Simulation summary

ZrCl<sub>2</sub> (zirconium dichloride) (P-1) by r2SCAN+rVV10 → bulk modulus 33 GPa
Nb<sub>3</sub>Mn<sub>3</sub>Ge<sub>2</sub>Si (P-62m) by r²SCAN → nearest neighbours (Mn–Si) 2.41 Å, nearest neighbours (Mn–Ge) 2.55 Å, nearest neighbours (Nb–Si) 2.69 Å
In<sub>2</sub>SiS<sub>3</sub> (P-1) by r2SCAN+rVV10 → volume 25 Å³/atom
Ca<sub>2</sub>Cu<sub>3</sub>InGe<sub>4</sub> (P-4m2) by r²SCAN → shear modulus 37.9 GPa, Young's modulus 98.1 GPa, Poisson ratio 0.29, density 6.03 g/cm³, hydrostatic bulk modulus 78.7 GPa, universal anisotropy index 0.05
Y<sub>3</sub>WO<sub>7</sub> (Cmcm) by r2SCAN+U → site moments (W) 0.45 μB
ScPt4Al3 (R-3m) by r²SCAN → nearest neighbours (Pt–Al) 2.45 Å, nearest neighbours (Sc–Pt) 2.89 Å
Ta<sub>2</sub>VFe<sub>3</sub> (P6<sub>3</sub>/mmc) by r²SCAN (remark: metallic, and in good metals electrons carry most of the heat) → bulk over shear modulus 1.96, longitudinal sound speed 5.43 km/s, transverse sound speed 2.99 km/s, mean sound speed 3.33 km/s, Debye temperature 415 K, minimum lattice thermal conductivity 1.1 W/(m K)
ZnC<sub>4</sub>N<sub>4</sub>H<sub>2</sub>S<sub>6</sub> (Pbcn) by r2SCAN+rVV10 → nearest neighbours (N–H) 1.02 Å, nearest neighbours (C–N) 1.31 Å, nearest neighbours (C–S) 1.70 Å, nearest neighbours (Zn–S) 2.32 Å
Li2PbHfF8 (I-4) by r2SCAN shifted to the HSE06 gap + spin-orbit coupling → refractive index at long wavelengths 1.62, electronic permittivity 2.61, refractive index at 589 nm 1.63, birefringence at long wavelengths 0.013, birefringence at 589 nm 0.013, Abbe number 52
TiNbAlC (P63mc) by r²SCAN → unscreened plasma energy of free electrons 3.51 eV, least unscreened plasma energy over polarisations 3.40 eV, lowest plasmon 18.41 eV, sunlight absorbed by an opaque piece 49 %, daylight through a 10 nm film 30 %, width of hyperbolic range 0.00 eV
VMnCoGa (P-43m) by r²SCAN → elastic constant (C11) 175 GPa, elastic constant (C12) 56.9 GPa, elastic constant (C44) 134 GPa
Fr<sub>2</sub>KGa<sub>9</sub> (I-4m2) by r²SCAN → mean Bader basin volume (Fr) 37.0 Å³, mean Bader basin volume (K) 21.8 Å³, mean Bader basin volume (Ga) 23.8 Å³
LaHfP2 (R-3m) by r²SCAN → elastic constant (C11) 187 GPa, elastic constant (C12) 52.8 GPa, elastic constant (C13) 78.9 GPa, elastic constant (C33) 184 GPa, elastic constant (C44) 90.4 GPa, elastic constant (C14) 30.5 GPa
Y<sub>2</sub>RhSi<sub>2</sub> (C2/m) by r²SCAN → elastic constant (C46) -0.7 GPa
Ti<sub>3</sub>Te (Pm-3m) by r²SCAN → states at Fermi level with spin-orbit coupling 0.87 per eV per atom
ordered Hf<sub>2.5</sub>Zr<sub>1.5</sub>N (Ibam) by r²SCAN → formation energy -0.7 eV/atom
K<sub>5</sub>BaNbAs<sub>4</sub> (Cc) by r2SCAN+rVV10 → energy above hull 0.0 meV/atom, cohesive energy 3.15 eV/atom, density 3.22 g/cm³
C18H16Cl2N4Pd (P-1) by r2SCAN+rVV10 → energy above hull 224 meV/atom, cohesive energy 5.01 eV/atom, density 1.86 g/cm³
Ca<sub>2</sub>Zr<sub>7</sub>O<sub>16</sub> (R-3) by r²SCAN → field gradient Vzz (Ca) -1.17 ×10²¹ V/m², field gradient's asymmetry (Ca) 0.00, quadrupole coupling size (Ca) 1.16 MHz, highest NQR line (Ca) 0.248 MHz
Gd<sub>2</sub>MgCrO<sub>6</sub> (P-1) by r2SCAN+U → quadrupole coupling size (Mg) 3.42 MHz, highest NQR line (Mg) 0.924 MHz, field gradient Vzz (Cr) -9.28 ×10²¹ V/m², field gradient's asymmetry (Cr) 0.10, quadrupole coupling size (Cr) 33.7 MHz, highest NQR line (Cr) 16.9 MHz
AuGe(PO<sub>4</sub>)<sub>2</sub> (C2/m) by r²SCAN → field gradient Vzz (Ge) -2.78 ×10²¹ V/m², field gradient's asymmetry (Ge) 0.82, quadrupole coupling size (Ge) 13.2 MHz, highest NQR line (Ge) 2.07 MHz, field gradient Vzz (P) -1.88 ×10²¹ V/m², field gradient's asymmetry (P) 0.20
RbCd(NO<sub>2</sub>)<sub>3</sub> (R3) by r²SCAN → hole mass (in the ab plane) 1.8 m_e, hole mass (along c) 1.9 m_e
YZn2Ga2 (I4/mmm) by r²SCAN → elastic constant (C11) 137 GPa, elastic constant (C12) 44.9 GPa, elastic constant (C13) 69.6 GPa, elastic constant (C33) 136 GPa, elastic constant (C44) 49.4 GPa, elastic constant (C66) 53.0 GPa
Cs<sub>4</sub>ZrO<sub>4</sub> (P2<sub>1</sub>/c) by r2SCAN+rVV10 → formation energy -2.3 eV/atom
LiAc2Pt4Si3 (P-4m2) by r²SCAN → interband ε2 (3 eV) 6.5, interband ε2 (5 eV) 7.9
NbSeSCl<sub>2</sub> (P-1) by r2SCAN+rVV10 → mean Bader charge (Nb) 1.81 e, mean Bader charge (Se) -0.09 e, mean Bader charge (S) -0.47 e, mean Bader charge (Cl) -0.62 e
LiAcCrH6 (P-6m2) by r²SCAN → states at Fermi level with spin-orbit coupling 0.12 per eV per atom
YCu<sub>4</sub>In (F-43m) by r²SCAN → states at the Fermi level 0.035 per eV per atom
Mg<sub>5</sub>ZnIn (P4/mmm) by r²SCAN → width of hyperbolic range 0.00 eV, mean interband ε2 from 800 to 2500 nm 40
Mg3Cu4Ga2 (C2/m) by r²SCAN → resistivity times mean free path along worst axis 18.8 ×10⁻¹⁶ Ω m²
SrCaPt (Pnma) by r²SCAN → elastic constant (C11) 68.7 GPa, elastic constant (C12) 33.0 GPa, elastic constant (C13) 29.4 GPa, elastic constant (C22) 61.7 GPa, elastic constant (C23) 39.7 GPa, elastic constant (C33) 68.5 GPa
Rb4Zr6CCl18 (C2/m) by r2SCAN+rVV10 → band centre from the valence band top (filled shells, Cl 3p) -3.96 eV